crystal & space group & method & E$_{form}$ [eV per atom] \\
\hline
ScAg$_2$Zn$_3$ & P6/mmm & PET-MAD-S 1.6 (machine-learned potential) & -0.20 \\
Zr$_2$AgCu & P4mm & LAK & -0.05 \\